Computed values

| Crystal | Space group | Case | Functional | Remark | Result |
|---|---|---|---|---|---|
| a-InGaZnO (In:Ga:Zn = 2:1:3) | - | O atom (bonded to 2 In, 1 Ga and 1 Zn at 1.84 to 2.39 Å), defect-free, quenched sample 7 | HSE06 on r²SCAN geometries | such values missed their lab check; a learned potential made the glass | quadrupole coupling C_Q of ¹⁷O -3.98 MHz |
| beta-Ga2O3 | - | Pd_Ga, on the Ga site with 6 O neighbours at a mean 2.00 Å, net spin 1 μB at charge 0 and 2 μB at charge -1 | HSE06 + one-dimensional multiphonon theory | the host also self-traps holes; from an extrapolated curve; other routes probably dominate; such values missed their lab check badly, and real capture can be far faster | direct multiphonon capture cross-section at 300 K (hole capture at charge -1) 5.1e-22 cm²; direct multiphonon capture cross-section at 150 K (hole capture at charge -1) 7.5e-23 cm²; direct multiphonon capture cross-section at 450 K (hole capture at charge -1) 6.3e-21 cm²; direct multiphonon capture coefficient at 300 K (hole capture at charge -1) 3.1e-15 cm³/s; activation energy of the capture cross-section near 300 K (hole capture at charge -1) 0.13 eV |
| O diffusion along the coincidence interface between Cu (111) and the N-terminated (0001) face of WC-type TaN | - | matched at 4:3 surface cells, rotated by 30°, TaN strained by -0.6% and -0.6% | r2SCAN | this method missed its lab check; an idealized interface | energy of the substitutional O above the most stable state of O there 0.00 eV; energy of the interstitial O above the most stable state of O there 0.14 eV |
| h-BN | P63/mmc | Be on B's site next to C on N's site, at the measured lattice, charge +1, spin 1/2, about Cs symmetry, nucleus: N with 2 B at 1.46 Å and 1 Be at 1.67 Å, with the most spin, mean of 2 alike | DD-PBE0 on HSE06 geometries | - | isotropic ¹⁴N hyperfine coupling a 28.4 MHz; axial ¹⁴N hyperfine coupling b (A∥ = a + 2b) 23.8 MHz; quadrupole coupling eQVzz/h of ¹⁴N 2.93 MHz; net spin on the atom (in its Voronoi cell) 0.458 electrons |
| SiO2 on the polar faces of 4H-SiC | - | Si atom (bonded to 3 C at 1.86 to 1.88 Å; 2.7 Å from the defect's centre; 0.9 Å into the 4H-SiC from the interface at the Si face (0001) of 4H-SiC) at interstitial H (charge 0; spin moment 1 μB; 1.2 Å into the amorphous SiO2 from the interface at the Si face (0001) of 4H-SiC) in a stack | HSE06 | one small model of the interface | intrinsic-atomic-orbital (IAO) charge of Si (ground state) 0.76 e |
| 4H-SiC | P63mc | Hg on Si's site, 4H polytype, charge +1, spin 3/2, on the hexagonal site of Si, about C3v symmetry, nucleus: Si with 4 C at 1.88 to 1.89 Å, 3.36 Å from the atom with the most spin, mean of 3 alike | DD-PBE0 on HSE06 geometries | the isotropic part lacks core polarization | isotropic ²⁹Si hyperfine coupling a 1.25 MHz; axial ²⁹Si hyperfine coupling b (A∥ = a + 2b) -0.11 MHz |
| indium-doped wurtzite ZnO (12.5% of the cation sites) with 6.25% compensating cation vacancies | - | stress-free, one quasi-random Zn39In6O48 cell | r²SCAN+rVV10 | - | mean Bader charge of In 1.86 e |
| Si | - | Al_Si-Li_i, charge 0, C3v symmetry, local vibrational mode: the only one, shared by the defect's Al and Li | PBEsol at r²SCAN's lattice | - | harmonic wavenumber (64-site cell, one k-point) 531 cm-1 |
| amorphous indium-gallium oxide (1:2 In:Ga) | - | In atom (bonded to 5 O; 3.58 Å from the defect) at an O vacancy (charge 0; the missing O was bonded to 2 Ga; nearest metals Ga at 1.6 Å, Ga at 1.7 Å, Ga at 2.6 Å, In at 3.3 Å and In at 3.5 Å) | LAK on r²SCAN geometries | such values missed their lab check, which had only other elements; a learned potential made the glass | quadrupole coupling C_Q of ¹¹⁵In -195 MHz |
| gas-phase dissociation SbH2(NHtBu) → SbH(NHtBu) + H | - | - | PBE0-D3(BJ)//ωB97X-D3(BJ) | not checked against measurements | bond dissociation energy at 0 K 2.55 eV |
| α-cristobalite SiO2(101) with 4.9 single silanols per nm² | - | band of the bend of OH bonded to Si (mixed with the Si-O stretch of OH bonded to Si; motion of the slab's own bonds; the lower in wavenumber of 2 such; one mode per cell) at the reacting site before the step O-SiMe3* + Al2Me6 → O-Al2Me5* + SiMe4 (earlier: SiMe3(NMe2) binds at O-H and loses NMe2 as HNMe2), 1.6 nm² cell | PBEsol | not checked against measurements; rough, from few k-points | infrared intensity (per cell, summed over both in-plane directions) 86 km/mol |
| α-Al2O3 | #167 | Ga_Al-Zr_Al, charge 0, spin 1/2, about C1 symmetry, nucleus: Zr with 6 O at 2.00 to 2.19 Å, part of the defect and with the most spin | HSE06 | hardly checked against measurements for such a metal; this charge is never the stable one; much of the isotropic part may be the PAW potential's error; the isotropic part is numerically unsure by about 3 MHz; the orbital term is left out, and may be large; the isotropic part lacks core polarization | principal ⁹¹Zr hyperfine value (smallest in size) 99.1 MHz; principal ⁹¹Zr hyperfine value (middle in size) 111 MHz; principal ⁹¹Zr hyperfine value (largest in size) 188 MHz |
| the gas-phase ligand exchange SiHCl(CH2CH3)2 + Zn(C2H5)2 → SiH(CH2CH3)3 + Zn(C2H5)Cl | - | - | PBE0-D3(BJ)//ωB97X-D3(BJ) | not checked against measurements | reaction enthalpy at 298 K -60.0 kJ/mol |
| third intermediate in the aqueous cleavage of the Si-O bond of Si(OSiH3)(OH)2-OH (a cluster model of SiO2) by two HF | - | 3 further explicit waters, etchant at 1 mol/L, its parts already together, associative path; at this point: adduct | ωB97M-V/SMD//B3LYP-D4 | - | Si-O Wiberg bond order (bond to the leaving group) 0.42; intrinsic atomic orbital charge on the central Si 1.93 e; intrinsic atomic orbital charge on the leaving O -0.72 e; Si-F Wiberg bond order (new bond) 0.50 |
| NiCl2 adsorbed on Al-terminated Ni2Al3(10-11) | - | - | rev-vdW-DF2 | - | zero-point energy change on adsorption 0.02 eV; net Bader charge on the adsorbate -2.85 e; work function change on adsorption (one adsorbate per 1.21 nm²) 0.64 eV; highest harmonic wavenumber of the adsorbate 265 cm-1 |
| reaction AlH3(N(CH3)3)* → AlH3* + N(CH3)3* on Al/Ni-terminated NiAl(110) precovered with 3.7 (Cp) per nm² | - | 1.64 nm² cell | RPBE//rev-vdW-DF2 | the layer rearranges into a higher form than its reference, and a lower one may exist; only an estimate, as no saddle converged; the reactant is unbound in this method, so this means little | activation barrier from the adsorbed reactant 0.24 eV |
| Al1 N1 Ti2 | #194 | antimony diffusion via vacancies, on Al's site, paired with a vacancy of Al | PBEsol on r²SCAN geometries | the same calculation in r2SCAN missed its lab check | activation energy of diffusion at a fixed vacancy concentration 0.40 eV |
| second TS of NH3-promoted hydrolytic Si–N bond scission in aqueous Si(NHSiH3)(OH)2-NHSiH3 (a molecular model of silicon nitride) | - | 3 further explicit waters, etchant at 1 mol/L, associative path; at this point: H transfer | B3LYP-D4/C-PCM | - | Si-N distance (bond to the leaving group) 1.924 Å; magnitude of the imaginary frequency 1119 cm-1 |
| decomposition HCOOH* → HCO* + OH* at 1.6 (EtCp) nm⁻² precoverage on Ir(211) | - | 1.82 nm² cell | rev-vdW-DF2 | this method missed its lab check on clean surfaces' barriers | activation barrier from the adsorbed reactant 0.55 eV; reverse activation barrier from the separately adsorbed products 1.40 eV |
| O1 Zn1 | - | Ag_Zn-Mg_Zn, charge 0, spin 1/2, about C1 symmetry, nucleus: O with 3 Zn at 1.95 to 1.96 Å and 1 Ag at 2.23 Å, 2.23 Å from the atom with the most spin | PBEsol on HSE06 geometries | - | isotropic ¹⁷O hyperfine coupling a -18.4 MHz; axial ¹⁷O hyperfine coupling b (A∥ = a + 2b) -16.6 MHz; quadrupole coupling eQVzz/h of ¹⁷O -1.41 MHz; net spin on the atom (in its Voronoi cell) 0.104 electrons |
| the reaction Ru(CH2CHCHCH2)(PhEt)* → Ru(CH2CHCCH2)(PhEt)* + H* on Ru(10-15) precovered with 5.9 NH per nm² | - | 1.69 nm² cell, PhEt: ethylbenzene | rev-vdW-DF2 | this method missed its lab check on clean surfaces' barriers; the layer rearranges into a higher form than its reference, and a lower one may exist; the search may have missed a lower arrangement of the layer; it binds differently on the clean surface | energy of the transition state less that on the clean surface, both relative to the gas 2.66 eV |
| unmodified AlN (10-10) surface | - | ordered monolayer of the alcohol C10H5F17O (R-OH → RO* + H*, R = 1H,1H,2H,2H-perfluorodecyl, H* on a surface anion), 2.59 molecules per nm², 2 per cell | rev-vdW-DF2 | this kind of calculation missed its lab check; such tilts were far too large | mean tilt of the tails from the surface normal 48.5 degrees |
| a-InGaZnO (In:Ga:Zn = 3:2:1) | - | In atom (neighbours O at 2.07, 2.12, 2.23, 2.39 and 2.39 Å; H at 1.77 Å; nearest metal In at 3.12 Å; 1.77 Å from the defect) at an O vacancy holding two H (charge 0; as two H on metals; the missing O was bonded to 3 In and 1 Ga; nearest metals In at 2.1 Å, Ga at 2.2 Å, In at 2.4 Å, In at 2.4 Å and Ga at 3.7 Å) | r2SCAN | such values missed their lab check, which had only other elements; a learned potential made the glass | quadrupole coupling C_Q of ¹¹⁵In 405 MHz; field-gradient asymmetry η 0.81 |
| CuAu-I ordered InGaAs2 | - | Be_Ga-Te_As, In and Ga in alternate (001) planes (the real alloy is mostly random), charge 0, Cs symmetry, local vibrational mode: the 3rd highest of 3 | r2SCAN | - | share of the mode's kinetic energy (on the defect's Be) 0.93; angle of the motion from the c axis (for the defect's Be) 51 degrees |
| interstitial-type F defect near the boundary of non-crystalline HfO2 on non-crystalline InGaZn4O7 | - | 3.3 Å into the amorphous InGaZn4O7 from interface 1, bonded to 1 In + 1 Zn at charge -1 | HSE06 | one site in one model; shallow levels aren't counted; includes a wider rearrangement of the stack | stable charge across the gap of amorphous InGaZn4O7 -1 e |
| monoclinic ZrO2 | #14 | Mg_Zr-N_O, in its lowest form at each charge | r2SCAN | the supercell may bias an open shell's anisotropy; not checked against measurements | slope of the formation energy with tensile biaxial strain in the (001) plane (charge 0) 10 meV/%; slope of the formation energy with tensile strain under uniaxial stress along [100] (charge 0) -47 meV/% |
| β-Si3N4(0001) with a mixed termination of 6.0 NH2 nm⁻² and 6.0 NH nm⁻² | - | etch step (*N)2(*NH)Si(OH) + H2O(g) + NH3(g) → (*N)2Si(OH)2···*NH2 + NH3(g) (H2O adding across the Si-N back bond (to *NH), with NH3 as the proton's relay), 1.50 nm² cell | HSE06-D3(BJ)//r²SCAN+rVV10 | not checked against measurements; a better way to the gas may need less | desorption energy of the gaseous product 0.45 eV |
| (111) face of TiN with NH filling all positions of the missing next nitrogen layer | - | F atom (bonded to Ti of the surface) of reacted NF3 (split into F2HN (with H from the slab, with no bond to the surface) and F (on Ti)), coverage 1.08 per nm² | r²SCAN on r²SCAN+rVV10 geometries | an idealized termination; other products may be lower | Bader charge of F (ground state) -0.67 e; Bader charge of F (with the core hole, counting its charge) 0.02 e; adsorbate's gain of Bader electrons with the core hole (which overstates the charge transfer) 0.33 |
| bare monoclinic HfO2(-111) | - | surface Hf atom (bonded to 6 O, and to C of the adsorbate; 0.9 Å below the adsorbate-free surface's top heavy atom) beside intact adsorbed AlMe2(OiPr), coverage 0.76 per nm² | HSE06 ΔSCF on r²SCAN+rVV10 geometries | its lab check passed, but had no case like this; less sure for a transition metal in a compound | core-level Hf 4f7/2 binding-energy shift (relative to the substrate's own line) 0.23 eV |
| Si-centred dangling bond with mixed Si₂Ge back-bonding near SiO2 on Si-strained Si0.75Ge0.25(110) | - | 0.8 Å into the Si0.75Ge0.25 from interface 2, total charge +1, reaction: Si-H → bare Si + H in a nearby bond | HISS | one path at one site in one model; an end point may not be fully relaxed; more than one step, with one saddle converged; the same calculation in HSE06 missed its lab check | energy of the transition state relative to the neutral passivated site alone and a hole at the valence edge of Si0.75Ge0.25 2.52 eV |
| CH3C(CH2)CH3 adsorbed on the Al/Ru-terminated RuAl(110) surface | - | - | detailed balance with unit sticking on rev-vdW-DF2 | this method missed its lab check on binding energies | log10 of the desorption rate constant in s⁻¹ (200 °C) 4.2; log10 of the desorption rate constant in s⁻¹ (300 °C) 6.5; log10 of the desorption rate constant in s⁻¹ (400 °C) 8.1 |
| the reaction Rh(hfac)(CO)2* → Rh(CO)2* + hfac* on Rh(111) precovered with 23.5 B per nm² | - | 1.57 nm² cell, hfac: hexafluoroacetylacetonate | optB88-vdW//rev-vdW-DF2 | the same calculation in rev-vdW-DF2 missed its lab check on clean surfaces' barriers; the layer has a lower arrangement that the search missed; the saddle has no imaginary mode on a rigid slab; the surface itself rearranges; the search may have missed a lower arrangement of the layer; DFT didn't follow the whole path; an earlier saddle may be higher | energy of the transition state relative to the gas-phase reactant -2.89 eV; energy of the transition state less that on the clean surface, both relative to the gas -0.37 eV |